Computed values

Crystal	System	Functional	Remark	Segregation energy at the most favourable site relative to the corresponding bulk CuAl₂ site, negative if bound [eV]
interstitial fluorine in the (112)[11̄0] symmetrical tilt boundary of θ-phase CuAl₂	number of solute atoms per unit GB area = 1.21 nm⁻²	RPBE	not checked against measurements; may include another fault beside the boundary; a lower structure may exist	-0.28